Computed values

crystal, case, theory, remark, result
"bare, unpassivated (-111) surface of the monoclinic polymorph of HfO2", "surface Hf atom (bonded to 6 O, and to N of the adsorbate; 0.8 Å below the adsorbate-free surface's top heavy atom) beside intact adsorbed SiMe2(NMe2)2, adsorbed at a surface density of 0.76 × 10¹⁴ per cm²", r²SCAN ΔSCF on r²SCAN+rVV10 geometries, "its lab check passed, but had no case like this; at best metastable, as a reacted form is lower; less sure for a transition metal in a compound", core-level Hf 4f7/2 binding-energy shift (relative to the substrate's own line) -0.13 eV; initial-state part of the Hf 4f7/2 shift (relative to the substrate's own line) -0.17 eV; final-state (screening) part of the Hf 4f7/2 shift (relative to the substrate's own line) 0.04 eV
OH-terminated α-cristobalite SiO2(101) bearing 4.9 single Si–OH groups per square nanometer, "Hf atom (in C12H15HfO; bonded to O and 10 C, and to O of the surface) of the adsorbed product of the step O-Hf(MeCp)2(OMe)* + H2O → O-Hf(MeCp)2(OH)* + MeOH (earlier: Hf(MeCp)2Me(OMe) binds at O-H and loses Me as CH4), adsorbed at a surface density of 0.61 × 10¹⁴ per cm²", HSE06 ΔSCF on r²SCAN+rVV10 geometries, not checked against measurements; the product may have lower forms; less sure for a transition metal in a compound, core-level Hf 4f7/2 binding-energy shift (relative to Hf bonded to O and 11 C in gaseous Hf(MeCp)2Me(OMe)) 1.15 eV